{"compound": "MgInSb", "space_group": "P4/nmm", "method": "r2SCAN+rVV10", "magnetic moment [μB per atom]": 0.00}
{"compound": "Sc7Ni2Ga", "space_group": "Cmc21", "method": "r2SCAN", "magnetic moment [μB per atom]": 0.27}
{"compound": "W15Te6Se10S14", "space_group": "P-6", "method": "r2SCAN+rVV10", "magnetic moment [μB per atom]": 0.00}
{"compound": "Ca2Pd6H", "space_group": "Fm-3m", "method": "r2SCAN", "magnetic moment [μB per atom]": 0.00}
{"compound": "Hg2TaNbO6", "space_group": "P1", "method": "HSE06", "magnetic moment [μB per atom]": 0.00}
{"compound": "monoclinic Re₂MoCa₂O₁₂", "space_group": "C2/c", "method": "r2SCAN", "magnetic moment [μB per atom]": 0.00}
{"compound": "Co3Pd2O9", "space_group": "P-1", "method": "r2SCAN", "magnetic moment [μB per atom]": 0.00}
{"compound": "SrScRhO4", "space_group": "Pnma", "method": "r2SCAN", "magnetic moment [μB per atom]": 0.00}
{"compound": "B-Ta₂O₅", "method": "r2SCAN", "magnetic moment [μB per atom]": 0.00}
{"compound": "cubic Co₄Mn₄SbAs₃", "space_group": "P4̄3m", "method": "r2SCAN", "magnetic moment [μB per atom]": 1.00}
{"compound": "monoclinic WAs₂", "space_group": "C2/m", "method": "r2SCAN+rVV10", "magnetic moment [μB per atom]": 0.00}
{"compound": "gupeiite (Fe₃Si)", "method": "r2SCAN", "magnetic moment [μB per atom]": 1.64, "measured": "saturation moment per atom 1.27 μB (D0_3, 6.5 K, bulk, prepared at 800 C)"}
{"compound": "orthorhombic Os₂GeSi₂", "space_group": "Pbcn", "method": "r2SCAN", "magnetic moment [μB per atom]": 0.00}
{"compound": "rhombohedral Al₄GaAs₅", "space_group": "R3m", "method": "HSE06", "magnetic moment [μB per atom]": 0.00}
{"compound": "trigonal CuCsO", "space_group": "P3̄m1", "method": "r2SCAN+U", "magnetic moment [μB per atom]": 0.00}
{"compound": "HfOS", "space_group": "P4/nmm", "method": "r2SCAN+rVV10", "magnetic moment [μB per atom]": 0.00}
{"compound": "trigonal PbRb₂F₆", "space_group": "P3̄m1", "method": "r2SCAN0", "magnetic moment [μB per atom]": 0.00}
{"compound": "tetragonal BeB₂CN₄", "space_group": "I4̄2m", "method": "r2SCAN", "magnetic moment [μB per atom]": 0.00}
{"compound": "trigonal Co₇Si₆O₁₂Cl₁₄", "space_group": "P3", "method": "r2SCAN+U+rVV10", "magnetic moment [μB per atom]": 0.00}
{"compound": "ErLuTe2", "space_group": "R-3m", "method": "PBEsol", "remark": "4f moments left out", "magnetic moment [μB per atom]": 0.00}
{"compound": "tetragonal Nb₄SiBi₂", "space_group": "I4/mcm", "method": "r2SCAN+rVV10", "magnetic moment [μB per atom]": 0.00}
{"compound": "tetragonal Zn₂HgAu₂", "space_group": "I4/mmm", "method": "r2SCAN+rVV10", "magnetic moment [μB per atom]": 0.00}
{"compound": "tetragonal NbTi₄C₃N₂", "space_group": "I4/mmm", "method": "r2SCAN", "magnetic moment [μB per atom]": 0.00}
{"compound": "trigonal WNb₅Li₅O₁₈", "space_group": "P3", "method": "r2SCANh", "magnetic moment [μB per atom]": 0.00}
{"compound": "cubic Ir₆MnLi", "space_group": "Fm3̄m", "method": "r2SCAN", "magnetic moment [μB per atom]": 0.00}
{"compound": "orthorhombic Ta₂Sn₄Hf₂O₁₃", "space_group": "C222₁", "method": "r2SCAN", "magnetic moment [μB per atom]": 0.00}
{"compound": "triclinic Al₂AuRbTe₄", "space_group": "P1̄", "method": "r2SCAN", "magnetic moment [μB per atom]": 0.00}
{"compound": "rhombohedral Re₂PbO₆", "space_group": "R3̄m", "method": "r2SCAN+rVV10", "remark": "the magnetic order is undecided", "magnetic moment [μB per atom]": 0.00}
{"compound": "tetragonal ZnNiLuSi₂", "space_group": "I4̄m2", "method": "r2SCAN", "magnetic moment [μB per atom]": 0.00}
{"compound": "trigonal Nb₃NiBiPb₃O₁₃", "space_group": "P3₁", "method": "r2SCAN", "magnetic moment [μB per atom]": 0.00}
{"compound": "RbPd2Te3", "space_group": "R-3m", "method": "r2SCAN+rVV10", "magnetic moment [μB per atom]": 0.00}
{"compound": "LiNiAsO4", "space_group": "P2/c", "method": "r2SCAN+U", "magnetic moment [μB per atom]": 0.00}